DFT results

formula; symmetry; system; theory; remark; mean electron mass [electron masses]
MnPbMg2O6; R3; -; HLE16; -; 2.63
CdZn5S5Se; P2; -; DFT (r2SCAN); -; 0.18
Sb2S2Te; R3m; sheet, 2 layers; DFT (r2SCAN); -; 0.18
Zn2CaRb2SeS3; Cm; -; DFT (r2SCAN); -; 0.29
cesium lead tribromide; Cmcm; -; EV93; doubtful: the result may have an error that comes from the set-up or the analysis; 0.63
Ca6HfSe6S2; I4/mmm; -; hybrid DFT (HSE06); -; 0.53
PdK2Te2; Cmc21; -; r²SCAN+SOC; -; 0.53
ordered Hf0.5Zr0.5Si2C3; Cm; -; mTASK; -; 0.32